We ran HSE06 hybrid DFT on Nb3 O10 Ra2 Rb1 (space group Cmc2₁) and found that its volume is 15.6 Å³/atom.
We ran r2SCAN meta-GGA on As4 Ba1 Pd4 (space group I422) and found that its volume is 20.8 Å³/atom.